C [Fd$\bar{3}$m], at 6 GPa by PBEsol -> G$_{H}$ 538.1 GPa, aggregate Young's modulus Y (VRH) 1170 GPa, C11 1099 GPa, C12 159.2 GPa, C44 589.1 GPa [lab value: C (cubic, Fd-3m) at ambient pressure: C12 = 125.2 GPa (298 K); C (diamond, Fd-3m) at ambient pressure: shear modulus = 533.4 GPa (isotropic average), Young's modulus = 1000 GPa, C11 = 1076 GPa (300 K), C44 = 577 GPa (293 K)]